Computed values

* tetragonal Ca4Ga8SnGe3 (space group I4/mmm): r2SCAN (remark: doubtful: the cell and its end members may not have kept one structure) energy relative to the composition-weighted average of CaGa2Sn and CaGa2Ge in their P4/mmm forms 0.837 meV atom⁻¹